Simulation summary

O interstitial in low-density amorphous InGaZnO4 (5.24 g/cm³), EF = E_CBM, μ_O = ½E(O2), peroxide site, bond lengths at q = 0: O(1)–Ga 1.89 Å, O(1)–Zn 2.11 Å, O(2)–Ga 1.93 Å, O(2)–Zn 2.18 Å by DFT-HSE06 (remark: a learned potential made the glass; not checked against measurements, and a related check on crystals missed; one site in one model) => energy required to form the defect in charge state 0 0.74 eV, energy required to form the defect in charge state -2 -1.44 eV
SiBr3 on Mo(111) by r2SCAN+rVV10//rev-vdW-DF2 (remark: the same calculation in rev-vdW-DF2 missed its lab check) => formation energy E_f with respect to gaseous HBr, SiH4 and H2 -5.67 eV
Ru(CH2CHCHCH2) on Ru(10-11) by optB88-vdW//rev-vdW-DF2 (remark: the same calculation in rev-vdW-DF2 missed its lab check) => formation energy relative to Ru(s), CH4(g) and H2(g) 2.97 eV
Rh(hfac)(CO) adsorbed on Rh(111), hfac: hexafluoroacetylacetonate by rev-vdW-DF2 (remark: this method missed its lab check) => energy of formation from Rh(s), CH4(g), H2O(g), HF(g) and H2(g) 10.15 eV